crystal, symmetry, system, method, remark, result
4H-SiC, P63mc, "Zr_C center, 4H polytype, quasi-cubic (k) C site, charge +2, Zr relaxed off the site", PBEsol, "from a small supercell, whose images affect the defect strongly", closest Zr···Si contact distance among Si atoms adjacent to Zr or to its site before relaxation 2.34 Å; radial force constant for the shortest Zr–Si contact (counting Si atoms neighbouring Zr or its unrelaxed site) 16.8 eV/Å²; closest Zr···C contact distance among C atoms adjacent to Zr or to its site before relaxation 2.35 Å; radial force constant for the shortest Zr–C contact (counting C atoms neighbouring Zr or its unrelaxed site) 6.9 eV/Å²; Zr–Si distance for the 2nd nearest Si atom among the neighbors of Zr and of its initial site 2.36 Å; k_stretch(Zr–Si) for the 2nd nearest Si neighbouring Zr or its starting site 13.3 eV/Å²
zinc-blende Ge0.5Si0.5, F-43m, "Zr_Ge center, ordered model, neutral, Zr relaxed off the site", PBEsol, "from a small supercell, whose images affect the defect strongly", distance r(Zr–Si) to the 3 nearest Si atoms adjacent to Zr or to its site before relaxation 2.54 Å; Zr–Si stretching force constant for the 3 nearest Si atoms among the neighbors of Zr and of its initial site 9.1 eV/Å²; Zr–Si distance (4th nearest Si among the neighbors of Zr and of its original site) 2.85 Å; radial force constant for the 4th shortest Zr–Si contact (counting Si atoms neighbouring Zr or its unrelaxed site) 2.9 eV/Å²; distance r(Zr–Ge) to the 3 nearest Ge atoms adjacent to Zr or to its site before relaxation 3.13 Å; Zr–Ge stretching force constant for the 3 nearest Ge atoms among the neighbors of Zr and of its initial site 1.1 eV/Å²